Simulation summary

Compound; Symmetry; System; Method; Result
Rh2LaGe2; I4/mmm, tetragonal; -; r²SCAN+rVV10; "main component V_zz of the lanthanum EFG tensor -6.44 10²¹ V/m²; asymmetry parameter of the electric field gradient at the lanthanum site 0.00; position of the highest-frequency ¹³⁹La NQR line 6.87 MHz"
LaGeI; P-3m1, trigonal; -; r²SCAN+rVV10; "main component V_zz of the lanthanum EFG tensor -2.25 10²¹ V/m²; asymmetry parameter of the electric field gradient at the lanthanum site 0.00; position of the highest-frequency ¹³⁹La NQR line 2.40 MHz"
SrLa3SnSe3; Pm-3m; element: La; r²SCAN+rVV10; "main component V_zz of the lanthanum EFG tensor -11.39 10²¹ V/m²; asymmetry parameter of the electric field gradient at the lanthanum site 0.00; ¹³⁹La quadrupolar coupling constant 56.76 MHz; position of the highest-frequency ¹³⁹La NQR line 12.16 MHz"
Os2LaGeSi; P4/nmm, tetragonal; -; r²SCAN+rVV10; "main component V_zz of the lanthanum EFG tensor -20.04 10²¹ V/m²; asymmetry parameter of the electric field gradient at the lanthanum site 0.00; position of the highest-frequency ¹³⁹La NQR line 21.39 MHz"